We ran a mean-field microkinetic model on RPBE//rev-vdW-DF2 (worse than guessing on published processes) on the IrH(PF<sub>3</sub>)<sub>4</sub>/NH<sub>3</sub> thermal ALD process for Ir on Ir(111) (doses: 10 Pa for 2 s then 100 Pa for 10 s, with 5 s purges) (remark: this model missed its lab check; no growth of Ir; that may be false, as this functional puts deposition too far uphill) and found that its net GPC (Ir, 100 °C) is 0.00 atoms/nm², its net GPC (Ir, 200 °C) is 0.00 atoms/nm², its net GPC (Ir, 300 °C) is 0.00 atoms/nm² and its net GPC (Ir, 400 °C) is 0.00 atoms/nm².